DFT results

LDA gives strontium hafnium sulfide (No. 148) a hole mass (harmonic mean over directions) of 0.593 m_e.
r²SCAN predicts that TiAlN2 (No. 156) has a density of states within about 0.4 eV of the Fermi level of 0.434 states/eV per atom.
r²SCAN predicts that Cu4AgAl (C2/m) has a lowest optical phonon at the zone centre (negative if imaginary) of 108.3 cm⁻¹.
r²SCAN predicts that Mg2Zr3O8 (C2/m) (remark: doubtful) has an electron effective mass of 1.32 m_e.
PET-MAD-S 1.6 (machine-learned potential) gives Cd3Sn3S4Se2 (No. 12) a lowest optical phonon at the zone centre (negative if imaginary) of 23.69 cm⁻¹.
HSE06@PBE gives ordered BiSbSe0.5Te2.5 (No. 8) (applied [100]–[010] shear of +4.5%) a calculated band gap of 0.5 eV.
GGA-PBEsol gives InGa6P7 (I-4m2) (+2% biaxial strain in the (110) plane) (remark: doubtful) an electron effective mass of 0.31 m_e.
GGA-PBEsol gives lithium hexafluorostannate (No. 162) (at the lattice parameters of Li2PbF6) a bulk modulus of 45 GPa.
r²SCAN predicts that Sr2BiI (No. 123) (remark: without LO-TO splitting) has a highest zone-center phonon of 130 cm-1.
SevenNet-0 (machine-learned potential) predicts that Ba3Sc2HfO9 (P-3m1) (-1% biaxial strain in the (0001) plane) has a volume of 15 Å³/atom.
EAM (force field) gives CoAg4Cu3 (Pm) a volume of 15 Å³/atom.
PET-OMat-S (machine-learned potential) gives vacancy-ordered double perovskite rubidium hexachlorostannate(IV) (No. 225) (at the lattice parameters of Cs2SnCl6) a shear modulus (Hill average) of 3.32 GPa, a Young's modulus (Hill average) of 7.87 GPa, an elastic constant C11 of 8.55 GPa, an elastic constant C12 of 2.00 GPa, an elastic constant C44 of 3.34 GPa and a Poisson's ratio (Hill average) of 0.187.